DFT results

hydrogen-decorated oxygen vacancy close to the a-Al<sub>2</sub>O<sub>3</sub>/bixbyite-In<sub>2</sub>O<sub>3</sub>(001) interface, 0.0 Å into the amorphous Al2O3 from interface 2; hybrid DFT (HSE06) (remark: one site in one model; includes a wider rearrangement of the stack; a lower structure may be missing; the passivant doesn't stay bonded at the defect; its depth differs with its charge; not checked against measurements); binding energy (positive if bound) relative to interstitial H 4.9 Å into the amorphous Al2O3 (Fermi level at the CBM of bixbyite In2O3) 0.51 eV